First-principles data

Formula & Space group & Case & Functional & Result \\
\hline
Cd$_{2}$AgSc & #225 & lattice fixed to that of ScAgZn$_{2}$ & LDA & lowest Γ-point phonon frequency excluding acoustic modes (imaginary reported as negative) 169.8 cm⁻¹ \\
CuIrMoV & #47 & - & GGA-PBEsol & lowest Γ-point phonon frequency excluding acoustic modes (imaginary reported as negative) 130.0 cm⁻¹; total EPC strength λ 0.522; electronic MFP λ$_{e}$ (T = 300 K) 5.439 nm \\
SnCuSr & #194 & - & PET-OMAD-S (machine-learned potential) & lowest Γ-point phonon frequency excluding acoustic modes (imaginary reported as negative) 53.80 cm⁻¹ \\
ZnNbTa & #129 & - & PET-MAD-S 1.6 (machine-learned potential) & lowest Γ-point phonon frequency excluding acoustic modes (imaginary reported as negative) 45.38 cm⁻¹ \\
MgHgZnSe3 & P3m1 & - & r²SCAN & lowest Γ-point phonon frequency excluding acoustic modes (imaginary reported as negative) 27.89 cm⁻¹ \\
HfSc$_{2}$SrO$_{6}$ & #148 & - & r²SCAN & lowest Γ-point phonon frequency excluding acoustic modes (imaginary reported as negative) 108.0 cm⁻¹; one-third of the trace of the high-frequency dielectric tensor 3.493; static refractive index n(0) averaged over directions 1.869; birefringence (n$_{e}$ − n$_{o}$) -0.259 \\
CuPt4 & I4/m & -0.8% biaxial strain in the (001) plane & PET-MAD-S 1.6 (machine-learned potential) & lowest Γ-point phonon frequency excluding acoustic modes (imaginary reported as negative) 98.49 cm⁻¹ \\
ordered In$_{0.4}$Al$_{0.6}$P & #119 & at 1 GPa & HSE & lowest Γ-point phonon frequency excluding acoustic modes (imaginary reported as negative) 61.79 cm⁻¹ \\
Sn$_{5}$SSe$_{3}$Te & #160 & - & GGA-PBEsol & lowest Γ-point phonon frequency excluding acoustic modes (imaginary reported as negative) 23.25 cm⁻¹ \\
Co2C & Pnnm & - & MACE-MPA-0 (machine-learned potential) & lowest Γ-point phonon frequency excluding acoustic modes (imaginary reported as negative) 89.73 cm⁻¹ \\
Ti3Ta3C4Si2 & P3m1 & - & PET-OMAD-S (machine-learned potential) & lowest Γ-point phonon frequency excluding acoustic modes (imaginary reported as negative) 63.39 cm⁻¹ \\
ordered Mg$_{0.5}$Zn$_{0.5}$Y & #225 & - & MACE-MPA-0 (machine-learned potential) & lowest Γ-point phonon frequency excluding acoustic modes (imaginary reported as negative) 90.27 cm⁻¹ \\